At the DFT (PBE) level, MgZn2O3 (space group P6_3mc) shows a ΔH_f of -1.82 eV atom⁻¹.